1. Ni7Si3 (C2/m), (100) surface, 6.0 Å film: r2SCAN meta-GGA ⟨d_NN⟩ 2.329 Å, extent of the slab's atomic coordinates along the surface normal 4.590 Å, minimum interatomic distance 2.264 Å
2. VMoTaO6(0 0 1) surface (P-421m), t_film = 17.1 Å: r2SCAN meta-GGA electron work function 4.33 eV
3. Cd2SPo (I-42d), (110) surface, 8.9 Å film: HSE06 hybrid DFT ionization potential 5.78 eV
4. Nb5IrRh4(1 1 0) surface (P4/mmm), t_film = 4.0 Å: DFT (PBEsol) electron work function 4.31 eV